Computed values

Within DFT-HSE06, Cs2NaFeI6 (P-3m1) is found to have a net magnetic moment of 0.50 μB/atom. In3Al5PAs7 (R3m) was studied in DFT-r2SCAN, where its hole mass (harmonic mean over directions) equals 0.251 m_e.